First-principles data

We ran HISS on V_P near the interface of Al₂O₃ with the In-terminated (001) face of InP (8.0 Å into the InP from interface 1, the upper cation-terminated (001) face of InP against Al2O3, at a site bonded to 4 In) (remark: one site in one model; a metastable level in HSE06; the same calculation in HSE06 missed its lab check) and found that its +1/0 CTL relative to the InP VBM is 1.37 eV and its 0/-1 CTL relative to the InP VBM is 1.26 eV.
We ran DFT-PBEsol on Fe on Zr's site in monoclinic ZrO2 (P21/c) (charge -1, 5 unpaired electrons) and found that its shortest Fe–O interatomic distance is 1.95 Å, its k_stretch(Fe–O) for the nearest O is 4.1 eV/Å², its distance between Fe and its 2nd closest neighboring O atom is 1.95 Å, its bond-stretching force constant between iron and its 2nd closest oxygen atom is 3.6 eV/Å², its Fe–O distance (3rd nearest O atom) is 2.08 Å and its Fe–O stretching force constant for the 3rd nearest O atom is 1.4 eV/Å².
When a Hf atom (bonded to 4 I, and to 2 O of the surface) of intact adsorbed HfI4 on hydroxylated anatase TiO₂(001) at a terminal OH coverage of 4.7 nm⁻² (coverage 0.78 per nm²) is calculated with HSE06 ΔSCF on r²SCAN+rVV10 geometries (remark: not checked against measurements; the real surface's full reconstruction is left out; less sure for a transition metal in a compound), the Hf 4f7/2 XPS peak shift in binding energy, referenced to Hf with 4 bonded I neighbours in HfI₄ vapour is -0.87 eV.
We ran RPBE on Mg_2 on Ru(0001) with every fcc hollow filled by H (lowest form found, unreacted with the surface) (remark: the same calculation in r2SCAN+rVV10 missed its lab check) and found that its −E_form per atom of the adsorbed cluster, relative to isolated adatoms (positive = stable) is 0.16 eV, its single-atom removal energy, referenced to an isolated adatom on the surface is 0.32 eV, its formation energy per atom relative to the bulk metal is 0.28 eV and its cohesive energy per atom of the adsorbed cluster, including its bonding to the surface, vs. free atoms (positive = bound) is 1.05 eV.
We ran transition-state theory with Eckart tunneling on ωB97M-V//ωB97X-D3(BJ) on the gas-phase ligand exchange Mo(CH2CHCH2)Cp(CO)2 + SiH(CH3)3 → MoHCp(CO)2 + Si(CH2CHCH2)(CH3)3 (remark: not checked against measurements) and found that its log₁₀[k∞(100 °C)/(cm³ molec⁻¹ s⁻¹)] is -39.5, its log₁₀[k∞(200 °C)/(cm³ molec⁻¹ s⁻¹)] is -34.5, its log₁₀[k∞(300 °C)/(cm³ molec⁻¹ s⁻¹)] is -31.2 and its log₁₀[k∞(400 °C)/(cm³ molec⁻¹ s⁻¹)] is -28.8.
When Zn_Al defect near the interface between amorphous Al₂O₃ and the amorphous InGa₃Zn₂O₈ beneath it (0.7 Å into the amorphous Al2O3 from interface 1, at a site bonded to 6 O) is calculated with DFT-HSE06 (remark: one site in one model), the net spin polarization N↑ − N↓ in charge state 0 is 1 μ_B, the shortest interatomic distance from the Zn atom to a bonded neighbour, O, charge state 0 is 1.954 Å, the IAO charge of the Zn atom, charge state 0 is 1.58 e and the largest local magnetic moment by Hirshfeld analysis, on O, charge state 0 is 0.43 μ_B.
We ran r²SCAN+rVV10 on a surface Si atom (bonded to Cl, 2 Si and Ge; 3.4 Å below the adsorbate-free surface's top heavy atom) beside intact adsorbed RuO4 on Cl-terminated Si₀.₅Ge₀.₅(100)-(2×1) (one Cl per dimer atom) (coverage 0.82 per nm²) (remark: one random arrangement of the alloy; at best metastable, as a reacted form is lower; a bond of the surface opens) and found that its bond distance R(Si–Cl) is 2.11 Å, its min. Si-Si bond distance is 2.34 Å, its max. Si-Si bond distance is 2.39 Å and its bond distance R(Si–Ge) is 2.40 Å.
When a free-standing 2.92 nm thick (110) film of Al₂Pt (Fm3̄m) (14 atomic layers) is calculated with PBEsol on rescaled r²SCAN geometries (remark: this method missed its lab check on elements' work functions), the WF is 4.59 eV.
We ran DD-PBE0 on HSE06 geometries on the complex formed by a C-on-Si antisite and H at an interstitial site in 3C-SiC (3C polytype, charge 0, spin 1/2, about C3v symmetry) and found that its spin population summed over all C atoms is 0.61 electrons, its spin population summed over all H atoms is 0.04 electrons and its spin population summed over all Si atoms is 0.35 electrons.
When an orthorhombic (Pca2_1) Hf₀.₅Zr₀.₅O₂(001) ferroelectric capacitor with Ta-terminated TaN(111) electrodes at zero bias (8 cation planes thick, ordered alloy, rock-salt TaN strained to fit the film, abrupt single-domain model, polarization counted from cubic fluorite, with 1/2 N added for each outermost cation at its top interface, polarized away from the top interface) is calculated with TASK on r²SCAN+rVV10 geometries (remark: not checked against measurements; an electrode reconstructed), the out-of-plane E-field in the film (negative if depolarizing) is 4.8 MV/cm.
We ran DFT-PBEsol on the band of the Hf-O stretch of O bonded to Hf and Si (the higher in wavenumber of 2 such; one mode per cell) at the reacting site after the step O-H* + SiH3(NSi2H6) → O-SiH3* + disilazane on OH-covered monoclinic HfO₂(1̄11) (2.3 terminal OH nm⁻², 2.3 bridging OH nm⁻²) (1.3 nm² cell) (remark: not checked against measurements; the product may have lower forms) and found that its out-of-plane IR intensity per cell is 21 km/mol.
We ran r²SCAN+rVV10 on the band of the O-H stretch of weakly hydrogen-bonded OH bonded to Si (3 modes per cell) at the reacting site after the step O-SiMe3* + Al2Me6 → O-Al2Me5* + SiMe4 (earlier: SiMe3(NMe2) binds at O-H and loses NMe2 as HNMe2) on α-cristobalite SiO₂(101) slab bearing 4.9 single silanols (≡Si-OH) per square nanometer of surface (1.6 nm² cell) (remark: such values missed their lab check in r2SCAN+rVV10; the product may have lower forms) and found that its minimum harmonic wavenumber among the band's modes is 3711 cm⁻¹, its harmonic vibrational frequency of the band's highest mode is 3741 cm⁻¹, its harmonic wavenumber ν̃ probed by a surface-normal electric field is 3718 cm⁻¹ and its harmonic IR band position for light polarized parallel to the surface is 3723 cm⁻¹.
When a Zn atom (bonded to 4 O; 3.91 Å from the defect) at an O vacancy with one H 3.5 Å away (charge -1; as H on metal; the missing O was bonded to 3 In and 1 Ga; the metals nearest to the vacant site are In at 1.6 Å, In at 1.8 Å, In at 2.2 Å, Zn at 3.5 Å and Ga at 3.6 Å) in InGaZnO₄ in the amorphous phase is calculated with LAK on r²SCAN geometries (remark: such values missed their lab check; a learned potential made the glass; metals trap two of the electrons, and in HSE06 such forms are almost never as stable as charge +1), the ⁶⁷Zn quadrupolar coupling constant C_Q is 35.3 MHz.
When the complex formed by a N atom occupying an O lattice site and a N atom occupying an O lattice site in theta-Al₂O₃ (in its lowest form at each charge) is calculated with DFT-r2SCAN (remark: not checked against measurements), the P_min (q = 0), lowest principal value of the elastic dipole tensor Pij (P > 0 for expansion) is -9.1 eV, the P2 (q = 0), elastic dipole tensor eigenvalue with P1 ≤ P2 ≤ P3 (positive for expansion) is 8.2 eV and the maximum eigenvalue of the elastic dipole tensor Pij for q = 0 (positive = expansive) is 10.9 eV.
We ran DFT-HSE06 on polar orthorhombic (Pca21) ZrO2 with Sr on 3.12% of the cation sites, compensating vacancies on 1.56% of the O sites and uncompensated vacancies on 3.12% of the O sites (stress-free, one quasi-random Zr31SrO61 cell) (remark: not checked against measurements) and found that its unit-cell parameter a is 5.275 Å, its lattice constant b is 5.061 Å and its unit-cell edge c is 5.094 Å.
When an extra Fe atom in fluorosilicate glass (SiOF) with 7% F (charge +1, Fermi level at mid-gap, mean over cells' lowest sites) is calculated with DFT-r2SCAN (remark: not checked against measurements; the glass is a bond-switching model), the dissolution energy relative to bulk Fe is 2.95 eV and the formation energy with μ_Fe set to the energy of an isolated Fe atom is -1.68 eV.